DFT results

a 5-atom Nb nanocluster on the CH3-capped Si(111) surface, one CH3 per top Si atom was studied in r2SCAN+rVV10 (remark: this method missed its lab check; reactions weren't searched for, so a lower one may exist), where its energy of a form that breaks surface bonds, relative to the lowest intact form equals -6.67 eV.

Within r2SCAN+rVV10, Ru_3 adsorbed on TMS-functionalized α-cristobalite SiO2(101) (2.4 O-TMS and 2.4 OH groups per nm²) (remark: this method missed its lab check; reactions weren't searched for, so a lower one may exist) is found to have an energy of a form that breaks surface bonds, relative to the lowest intact form of -0.17 eV.

Within r2SCAN+rVV10, Fe_6 cluster on TiN(111) with NH at 100% of the next-layer N sites (remark: an idealized termination; this method missed its lab check; reactions weren't searched for, so a lower one may exist) is found to have an energy of a form that breaks surface bonds, relative to the lowest intact form of -2.17 eV.